First-principles data

When SmCrO4 (I41/amd) is calculated with r2SCAN+U, the enthalpy of formation is -2.78 eV per atom. When Rh5Lu2B2 (Pbam) is calculated with GGA-PBE, the enthalpy of formation is -0.75 eV per atom. We ran GGA-PBEsol on nickel beryllide (Pm-3m) and found that its enthalpy of formation is -0.49 eV per atom. When BeLiCl3 (Cc) is calculated with r2SCAN0, the enthalpy of formation is -1.82 eV per atom. We ran r2SCAN meta-GGA on TiBe2La2O7 (C2/c) and found that its enthalpy of formation is -3.36 eV per atom. When Cs3BO3 (P63/m) is calculated with GGA-PBE, the enthalpy of formation is -1.87 eV per atom. When MoSmO4Cl (C2/m) is calculated with HSE06 hybrid DFT, the enthalpy of formation is -2.57 eV per atom. When potassium metagermanate (Cmc21) is calculated with r2SCAN meta-GGA, the enthalpy of formation is -1.92 eV per atom.